We ran r2SCAN+rVV10 on RbAg2BiBr6 (R3, rhombohedral) and found that its mean Bader basin volume (Rb) is 28.9 Å³, its mean Bader basin volume (Ag) is 20.5 Å³, its mean Bader basin volume (Bi) is 22.9 Å³ and its mean Bader basin volume (Br) is 37.0 Å³. When Rb2HgI2F2 (I4/mmm, tetragonal) is calculated with r2SCAN+rVV10, the mean Bader basin volume (Rb) is 25.6 Å³, the mean Bader basin volume (Hg) is 19.9 Å³, the mean Bader basin volume (I) is 49.8 Å³ and the mean Bader basin volume (F) is 15.3 Å³. We ran r²SCAN on Li4Ag4Al (I4/mmm, tetragonal) and found that its mean Bader basin volume (Li) is 3.6 Å³, its mean Bader basin volume (Ag) is 26.5 Å³ and its mean Bader basin volume (Al) is 22.5 Å³. When CeCrS3 (Pnma, orthorhombic) is calculated with r²SCAN, the mean Bader basin volume (Ce) is 19.0 Å³, the mean Bader basin volume (Cr) is 9.8 Å³ and the mean Bader basin volume (S) is 22.7 Å³. We ran r2SCAN+rVV10 on TiCuBi (Pmma, orthorhombic) and found that its mean Bader basin volume (Ti) is 11.8 Å³, its mean Bader basin volume (Cu) is 15.5 Å³ and its mean Bader basin volume (Bi) is 34.8 Å³. When AgCuP2S6 (C2/c) is calculated with r²SCAN, the mean Bader basin volume (Ag) is 20.1 Å³, the mean Bader basin volume (Cu) is 14.7 Å³, the mean Bader basin volume (P) is 11.3 Å³ and the mean Bader basin volume (S) is 25.7 Å³. When AgBiS2 (R-3m, rhombohedral) is calculated with r2SCAN+rVV10, the mean Bader basin volume (Ag) is 31.7 Å³, the mean Bader basin volume (Bi) is 21.8 Å³ and the mean Bader basin volume (S) is 29.3 Å³. We ran r²SCAN on Ca8CuZn2 (Cm, monoclinic) and found that its mean Bader basin volume (Ca) is 23.1 Å³, its mean Bader basin volume (Cu) is 58.2 Å³ and its mean Bader basin volume (Zn) is 61.5 Å³. We ran r²SCAN on MgPd8Zn2 (C2/m, monoclinic) and found that its mean Bader basin volume (Mg) is 5.4 Å³, its mean Bader basin volume (Pd) is 16.8 Å³ and its mean Bader basin volume (Zn) is 11.1 Å³. When LuOs2Si2 (I4/mmm, tetragonal) is calculated with r²SCAN, the mean Bader basin volume (Lu) is 14.1 Å³, the mean Bader basin volume (Os) is 21.8 Å³ and the mean Bader basin volume (Si) is 11.8 Å³. When Cs3LaBi2Se6 (C2/m, monoclinic) is calculated with r2SCAN+rVV10, the mean Bader basin volume (Cs) is 38.2 Å³, the mean Bader basin volume (La) is 22.6 Å³, the mean Bader basin volume (Bi) is 24.4 Å³ and the mean Bader basin volume (Se) is 37.6 Å³. When YNi4Ag (F-43m, cubic) is calculated with r²SCAN, the mean Bader basin volume (Y) is 13.3 Å³, the mean Bader basin volume (Ni) is 13.1 Å³ and the mean Bader basin volume (Ag) is 17.4 Å³. When Cu2Al6O5(BO3)4 (Cm, monoclinic) is calculated with r2SCAN+U, the mean Bader basin volume (Cu) is 10.1 Å³, the mean Bader basin volume (Al) is 3.3 Å³, the mean Bader basin volume (B) is 1.7 Å³ and the mean Bader basin volume (O) is 14.8 Å³. We ran r²SCAN on Ca2AgAu3Al4 (P-4m2, tetragonal) and found that its mean Bader basin volume (Ca) is 14.4 Å³, its mean Bader basin volume (Ag) is 25.4 Å³, its mean Bader basin volume (Au) is 35.7 Å³ and its mean Bader basin volume (Al) is 10.0 Å³. We ran r²SCAN on Sc2ZrRu3 (P-3m1, trigonal) and found that its mean Bader basin volume (Sc) is 10.0 Å³, its mean Bader basin volume (Zr) is 13.1 Å³ and its mean Bader basin volume (Ru) is 22.1 Å³. We ran r²SCAN on TiTa5W4 (P4/mmm) and found that its mean Bader basin volume (Ti) is 11.8 Å³, its mean Bader basin volume (Ta) is 16.3 Å³ and its mean Bader basin volume (W) is 19.2 Å³.